Calculated properties

La₂ScMg(111) surface (Fm3̄m) | DFT (PBE) | E_surf: 0.92 J/m²
LaIr₂B₂C(112) surface (I4/mmm) | r2SCAN meta-GGA | E_surf: 1.58 J/m²
C15 NaPt₂(100) surface | DFT (PBE) | E_surf: 1.26 J/m²
ThRuB₂(101) surface (Pnma) | DFT (PBE) | E_surf: 1.80 J/m²
Ba₂La₂Rh₇(0001) surface (P3̄m1) | DFT (PBE) | E_surf: 0.16 J/m²
SrPd₃S₄(211) surface (Pm3̄n) | r2SCAN+rVV10 | E_surf: 0.93 J/m²
chalcopyrite CuGaS2 (I-42d), (111) surface | r2SCAN meta-GGA (remark: may be polar) | E_surf: 0.74 J/m²
HfHg(101) surface (P4/mmm) | r2SCAN+rVV10 | E_surf: 1.69 J/m²
Hg₅In₂Te₈(001) surface (I4̄m2) | DFT (PBE) | E_surf: 0.15 J/m²
Sc₂Hf₉N₁₂(0001) surface (R3̄m) | r2SCAN meta-GGA | E_surf: 0.11 J/m²
ErHS(211) surface (P4/nmm), a different cut | r2SCAN meta-GGA | E_surf: 1.26 J/m²
GaZrSe(102) surface (Pnma) | r2SCAN+rVV10 | E_surf: 0.93 J/m²
NbPtSi(210) surface (Pnma) | r2SCAN meta-GGA | E_surf: 1.90 J/m²
Lu5Ir3 (P63/mcm), (10-10) surface | r2SCAN meta-GGA | E_surf: 1.40 J/m²
Cs2SnO2 (P21/c), (10-2) surface | r2SCAN+rVV10 | E_surf: 0.20 J/m²
copper antimony ditelluride(112̄0) surface (P6₃mc) | r2SCAN+rVV10 | E_surf: 0.38 J/m²
CeRh3B2 (P6/mmm), (10-11) surface | r2SCAN meta-GGA | E_surf: 1.76 J/m²
ZrIr₂Zn(331) surface (Fm3̄m) | r2SCAN meta-GGA | E_surf: 2.42 J/m²
BaLa2In3 (P4/mmm), (001) surface | DFT (PBE) | E_surf: 0.60 J/m²
KN3 (R-3m), (11-26) surface | r2SCAN+rVV10 | E_surf: 0.27 J/m²
Na2MgF4 (I4/mmm), (110) surface | r2SCAN meta-GGA (remark: perhaps lowered by a distortion) | E_surf: 0.52 J/m²
InZrTe₂(0001) surface (R3m) | r2SCAN+rVV10 | E_surf: 0.31 J/m²
ordered Hf₀.₅Zr₀.₅O₂(111̄) surface (P1̄) | r2SCAN meta-GGA | E_surf: 1.21 J/m²
RbZr₄N₅(0001) surface (P6₃mc) | r2SCAN+rVV10 | E_surf: 0.50 J/m²
Heusler LaCu₂In(100) surface | DFT (PBE) | E_surf: 0.92 J/m²
CuZn₂Te₃(010) surface (Cmc2₁) | DFT (PBE) | E_surf: 0.26 J/m²
Cs₂YbI₂F₂(101) surface (I4/mmm) | r2SCAN+rVV10 (remark: perhaps lowered by a distortion) | E_surf: 0.28 J/m²
LaIrGe(001) surface (P4/nmm) | r2SCAN+rVV10 | E_surf: 0.56 J/m²
YNi (Pm-3m), (110) surface, no spin | r2SCAN meta-GGA | E_surf: 1.18 J/m²
Hf₂Al(101) surface (I4/mcm) | r2SCAN meta-GGA | E_surf: 1.97 J/m²
B2 LuPd(111) surface | DFT (PBE) | E_surf: 1.25 J/m²
AcPd₂Al(001) surface (Cmcm) | r2SCAN meta-GGA | E_surf: 0.85 J/m²